Computed values

HfNi6Si4 [P-6m2], neutral H interstitial, 33-atom cell, from the pure elements by r2SCAN+rVV10 => formation energy E_f 0.7 eV